DFT results

r2SCAN meta-GGA run on IrNi3 (110) (space group P4/mmm, No. 123), film thickness 9.2 Å finished: magnetic moment = 0.84 μB per atom